First-principles data

| Compound | Case | Functional | Remark | Quadrupole coupling C_Q of ¹⁷O [MHz] |
|---|---|---|---|---|
| amorphous InGaZnO4 | O atom (bonded to 3 Ga; 3.19 Å from the defect) at an O vacancy (charge 0; the missing O was bonded to 2 In and 1 Zn; nearest metals Zn at 1.7 Å, In at 1.8 Å, In at 2.2 Å, Zn at 2.7 Å and Zn at 3.1 Å) | HSE06 on r2SCAN geometries | such values missed their lab check; a learned potential made the glass | 3.96 |